DFT results

- Na2S4SnSr (R3c, No. 161), tin-119 Mössbauer spectra: r²SCAN Sn Mössbauer isomer shift with respect to CaSnO3 or SnO2 1.24 mm/s, Sn quadrupole splitting 0.44 mm/s, main component V_zz of the EFG tensor at Sn 4.58 ×10²¹ V/m², tin electric field gradient (EFG) asymmetry parameter 0.98
- AuFe5Pt4 (P4/mmm, No. 123): r²SCAN V/N 14.1 Å^3/atom
- MgPd2Zn2Zr (P-3m1, No. 164): r²SCAN wavelength of the dip in reflectivity 530 nm, reflectivity at the dip 48 %
- Cs3Sc3ZrTe8 (R-3m): r²SCAN+rVV10 mean Cs Bader volume 38.8 Å3, mean Sc Bader volume 11.9 Å3, mean Zr Bader volume 15.4 Å3, mean Te Bader volume 45.8 Å3
- C15H13N5O (P-1, No. 2): r²SCAN+rVV10 mean C Bader volume 10.6 Å3, mean H Bader volume 5.7 Å3, mean O Bader volume 17.7 Å3, mean N Bader volume 13.0 Å3
- Y4ZrN5 (I4/m): r²SCAN color coordinate L* 46, CIELAB a* (+ red, − green) -7, CIE b* -19, C* 20
- Co2Ir3Rh3 (Immm, No. 71): r²SCAN net spin moment 0.59 μ_B/atom
- F4KTlZn (I4mm, No. 107): r²SCAN m_h (∥ ab) 1.1 m_0